Computed values

At the r²SCAN on HSE06 geometries level, B on the N site (B_N) in BN in F-43m, No. 216 (charge -1, spin 1/2, about C3v symmetry, nucleus: B with 4 N at 1.56 to 1.57 Å, 4.02 Å from the atom with the most spin, mean of 3 alike) shows a CQ(¹¹B) of -0.09 MHz and an atomic spin population (Voronoi partitioning) of 0.012 electrons.